First-principles data

Within PBEsol ΔSCF on r2SCAN+rVV10 geometries, a C atom (in C6H19N2Si, which has no bond to the surface; bonded to 3 H and N; C-N 1.49 Å; one of 3 alike) of reacted SiMe2(NMe2)2 (turned into C6H19N2Si (with H from the slab, with no bond to the surface)) on TiN(111), with a full layer of O in the places of the next N, and H on one O in three (coverage 1.08 per nm²) (remark: not checked against measurements; an idealized termination; other products may be lower; the hole is probably overscreened in this small cell; a charge-transfer final state, so the main line may lie higher) is found to have a C 1s CLS (reference: C bonded to 3 H and N in gaseous BDMADMS, adsorbate-free surface WF added) of -0.08 eV.
Within r2SCAN+rVV10 + harmonic transition-state theory on rescaled r2SCAN geometries and vibrations, argon hopping between interstitial positions in Ni₂Si (space group Pnma) (in its stable configuration Ar displaces Si and occupies its site, along [010], where diffusion is fastest) (remark: not checked against measurements; the whole cell distorts with the interstitial, so it may depend much on the cell's size; the small cell strains the interstitial, raising its energy; the small cell strains the saddle, raising its energy; one hop wasn't confirmed by a DFT saddle, so a barrier may be higher; a lower path may have been missed; most of the impurity would be trapped at vacancies, so a measured diffusivity would be lower; reaching this path from the most stable site may cost more) is found to have a log₁₀ D (D in m²/s) at 100 °C of -18.4, a log₁₀ D (D in m²/s) at 400 °C of -13.4, a log₁₀ D (D in m²/s) at 800 °C of -11.1, an apparent activation energy of the diffusion coefficient at 400 °C of 0.82 eV and a log₁₀ of the diffusivity prefactor in m²/s at 400 °C of -7.3.
Within DFT-r2SCAN, an O atom (bonded to 2 Ga and 1 Zn; 2.75 Å from the defect) at an O vacancy with one H 2.2 Å away (charge -1; as H on metal; the missing O was bonded to 1 Ga and 3 Zn; the metals nearest to the vacant site are Zn at 1.5 Å, Zn at 1.9 Å, Zn at 2.1 Å, Ga at 2.3 Å and Ga at 3.4 Å) in amorphous oxide of Ga and Zn in the atomic ratio 1:1 (remark: not checked against measurements; a learned potential made the glass; the structure isn't a minimum in HSE06; metals trap two of the electrons; without the cell's charged background, about 0.2 eV higher per unit of positive charge; with the core hole its sign may differ) is found to have a ΔEB(O 1s, initial state) with respect to the pristine-film O average of -0.17 eV and an initial-state chemical shift of the O 1s XPS binding energy from the same atom's defect-free value of 0.19 eV.
Within DD-PBE0, O_i in amorphous InGaZnO₄ (at a site where it rests at charge 0 as a peroxide ion, with O bonded to Ga at 1.87 Å, Zn at 2.24 Å, and O bonded to Zn at 2.02 Å, Zn at 2.17 Å, In at 2.31 Å) (remark: a learned potential made the glass; not checked against measurements, and a related check on crystals missed; a single hole may be bound too weakly; one site in one model) is found to have a (−2/−1) defect level below the bottom of the conduction band of 1.75 eV and a (−2/−1) defect level above the top of the valence band of 1.85 eV.